Calculations on RhIr3CaBa in R-3m with PBEsol yield a volume of 18.6 Å³ per atom. With PBEsol, we obtain for In5GaNAs5 in Cm (at 4 GPa) a calculated band gap of 0.00 eV. With r2SCAN+D3(BJ), we obtain for SeO in Ama2 a calculated band gap of 0.71 eV. Calculations on Mo15Ta in Pm-3m (+0.5% biaxial strain in the (001) plane) with HSE06 yield a calculated band gap of 0.00 eV. With SG4, we obtain for Pb2S3 in P2_1/c a density of states within about 0.4 eV of the Fermi level of 0.262 states/eV per atom. Calculations on Ga2Al4Sb3As3 in P3m1 with PBEsol yield a volume of 25.8 Å³ per atom. Calculations on C14H18Br2At2N2 in P-1 with r2SCAN (remark: doubtful) yield a hole mass (harmonic mean over directions) of 3.573 m_e. With vdW-DF-cx, we obtain for IrSi in Pmmn a calculated band gap of 0.00 eV.